[transition-state theory on r²SCAN+rVV10] clean Ge(111)-2×2 with adatoms, reaction In(CH3)3(g) → In(CH3)2* + CH3* (dissociative adsorption; In(CH3)2 goes to the Ge rest atom and CH3 to the Ge adatom) at an adatom and the nearest rest atom (bare Ge and bare Ge), 1.66 nm² cell (remark: this method missed its lab check on barriers): log10 k_ads→TS (k in s⁻¹) at 300 °C = 11.2, log10 k_ads→TS (k in s⁻¹) at 400 °C = 11.4, log10 k_ads→TS (k in s⁻¹) at 500 °C = 11.5
[transition-state theory on HSE06-D3(BJ)//r²SCAN+rVV10] a-Si3N4 (NH2 areal density = 4.3 nm⁻², NH areal density = 4.3 nm⁻²), etch step (*N)2(*NH)Si(NH2) + HF(g) + H2O(g) → (*N)(*NH)SiF(NH2) + *NH + H2O(g) (HF breaking the Si-N back bond (to *N), with H2O as the proton's relay), Si center with Si-N distances of 1.71, 1.71, 1.81 and 1.85 Å before reaction, 1.81 Å bond cleaved, 1.16 nm² simulation cell (remark: r2SCAN+rVV10 missed its lab check on barriers; a lower path may exist; its edge-sharing tetrahedra may be unusually reactive; one patch of a glass that a learned potential made; one site of one small amorphous model; the surface is metastable, as it has a lower form): log10 of the elementary-step rate constant in s⁻¹ from the adsorbed state at T = 25 °C = -11.8, log10 of the elementary-step rate constant in s⁻¹ from the adsorbed state at T = 250 °C = -1.3, log10 of the elementary-step rate constant in s⁻¹ from the adsorbed state at T = 600 °C = 4.3
[transition-state theory on HSE06-D3(BJ)//r²SCAN+rVV10] bare Cu2O(111), reaction TiCl4 → TiCl3* + Cl* (dissociative adsorption), 1.24 nm² supercell (remark: r2SCAN+rVV10 missed its lab check on barriers; its electronic state is in doubt; other bonds change too): log10 surface reaction rate constant (s⁻¹, from the adsorbed state, 100 °C) = 6.8, log10 surface reaction rate constant (s⁻¹, from the adsorbed state, 200 °C) = 8.2, log10 surface reaction rate constant (s⁻¹, from the adsorbed state, 300 °C) = 9.1, log10 surface reaction rate constant (s⁻¹, from the adsorbed state, 400 °C) = 9.7
[transition-state theory on rev-vdW-DF2//r²SCAN+rVV10] clean Ag(111), reaction CoCp(CO)2 → Co(C5H5)(CO)* + CO* (dissociative adsorption), 1.15 nm² surface cell (remark: r2SCAN+rVV10 missed its lab check on barriers): log10 k_ads→TS (k in s⁻¹) at 300 °C = 6.1, log10 k_ads→TS (k in s⁻¹) at 400 °C = 7.2
[transition-state theory on r²SCAN+rVV10] Ru(10-10) with 1.1 Cl per nm² on its terrace, etch step *RuO3 + *Cl → RuO3Cl(g) (the Ru is an adatom, and takes Cl from the terrace), 0.92 nm² cell (remark: not checked against measurements; r2SCAN+rVV10's magnetism here may be an artefact; the products lie above the transition state; the saddle may be that of another motion): log10 of the first-order rate constant k (s⁻¹) for crossing the barrier at 25 °C = 3.7, log10 of the first-order rate constant k (s⁻¹) for crossing the barrier at 250 °C = 7.5, log10 of the first-order rate constant k (s⁻¹) for crossing the barrier at 600 °C = 9.6
[transition-state theory on rev-vdW-DF2//r²SCAN+rVV10] clean Cu(111), reaction F* + SiF3* → SiF4 (ligand's removal by a reducing agent's fragment; following SiF4 → SiF3* + F*; the grafted Si is bonded to two Cu of the surface), 0.88 nm² surface cell (remark: not checked against measurements): base-10 logarithm of the barrier-crossing rate constant in s⁻¹ at 100 °C = 8.9, base-10 logarithm of the barrier-crossing rate constant in s⁻¹ at 200 °C = 9.6, base-10 logarithm of the barrier-crossing rate constant in s⁻¹ at 300 °C = 10.1, base-10 logarithm of the barrier-crossing rate constant in s⁻¹ at 400 °C = 10.4
[transition-state theory on HSE06-D3(BJ)//r²SCAN+rVV10 with a CCSD(T) cluster correction] α-cristobalite SiO2(101) surface with 4.9 single silanol groups/nm², reaction O-B(OMe)2* + H2O → O-B(OH)(OMe)* + MeOH (co-reactant's ligand exchange; following O-H* + B(OMe)3 → O-B(OMe)2* + MeOH; the grafted B is bonded to one O of the surface), 1.63 nm² supercell (remark: r2SCAN+rVV10 missed its lab check on barriers; a higher saddle may lie on the way; the products lie above the transition state): log10 surface reaction rate constant (s⁻¹, from the adsorbed state, 300 °C) = 3.8, log10 surface reaction rate constant (s⁻¹, from the adsorbed state, 400 °C) = 4.9
[transition-state theory on HSE06-D3(BJ)//r²SCAN+rVV10] bare monoclinic HfO2(-111), ligand transfer O* + Hacnac → O-H* + acnac* (acnac = 4-iminopent-2-en-2-olate), which hands acnac to a top Hf atom (originally bonded to 6 O), 1.31 nm² cell (remark: not checked against measurements; the barrier may be largely the molecule's release from another site): log10 k_ads→TS (s⁻¹) at 150 °C, adsorbed state as reactant = 9.5, log10 k_ads→TS (s⁻¹) at 250 °C, adsorbed state as reactant = 10.1, log10 k_ads→TS (s⁻¹) at 350 °C, adsorbed state as reactant = 10.6